Computed values

Crystal  Space group  Case  Functional  Remark  Result
TaInMn2O6  R3  -  hybrid DFT (HSE06)  -  computed max. energy gap near EF 3.641 eV; computed HOMO-LUMO gap 3.641 eV; largest local magnetic moment (spin contribution) 4.373 μ_B
NbRhSb  F-43m  (110) surface, 10.9 Å film  hybrid DFT (HSE06)  -  magnetic moment 0.07 μB per atom
Sn3YLa4 (101)  I4/mcm  13.9 Å film  r²SCAN+SOC  doubtful: it includes the strain energy of another functional's geometry  γ_surf 0.89 J/m2
ZrHf2Al4C6  R-3m  Ga-for-Al substitution (Ga_{Al}) (site 1 of 2), 1 in 16  r²SCAN+SOC  doubtful: it includes the strain energy of another functional's geometry  substitution energy E_sub 1.13 eV